Computed values

compound & space group & functional & L* value & CIELAB red-green coordinate a* & color parameter b* & C* \\
\hline
La$_{4}$GeBiTe$_{2}$ & P2/m & r2SCAN+rVV10 & 64 & -2 & -1 & 2 \\
Mg6PtAu2 & Immm & r2SCAN & 90 & 2 & -2 & 2 \\
Cu$_{3}$Zn & P6$_{3}$/mmc & r2SCAN & 91 & 0.00 & 12 & 12 \\
ScZr$_{2}$ & P6/mmm & r2SCAN & 79 & 0.00 & -7 & 7 \\
Lu$_{2}$TlC & P6$_{3}$/mmc & r2SCAN & 76 & 1 & 11 & 11 \\
V$_{4}$CH$_{3}$ & R$\bar{3}$m & r2SCAN & 79 & 2 & 1 & 2 \\
YAmN2 & R-3m & r2SCAN & 58 & 1 & -9 & 9 \\
Y$_{3}$Ni$_{4}$Ga$_{4}$ & I$\bar{4}$3m & r2SCAN & 76 & 7 & 5 & 8 \\
Ca$_{2}$Rh$_{2}$In & Immm & r2SCAN & 76 & 0.00 & 0.00 & 0.00 \\
V12WGe3 & Pmmm & r2SCAN & 82 & 1 & 1 & 1 \\
YRhPt$_{4}$ & Cmmm & r2SCAN & 83 & 2 & 2 & 3 \\
Ba$_{2}$Pt$_{4}$SnAs$_{3}$ & P$\bar{4}$m2 & r2SCAN & 74 & -1 & 11 & 11 \\